Compound; Space group; Method; Remark; Result
ordered Hf0.5Ti0.5S2; P-3m1, no. 164; PBE+D3(BJ); without LO-TO splitting; highest zone-center phonon 358 cm⁻¹
Pd2Co2GeSi; P-6m2, no. 187; PBE; not the ground state; "density of states within about 0.2 eV of the Fermi level 0.653 states/eV per atom; spin polarisation near the Fermi level -32.86 %; largest spin moment on one atom 1.170 μB"
PbZnS2; R3m, no. 160; PET-OMat-S (machine-learned potential); -; volume 27.1 Å³ per atom
Fe3Co4Ni2Si3; P-3m1, no. 164; MACE-MPA-0 (machine-learned potential); -; formation energy -0.32 eV per atom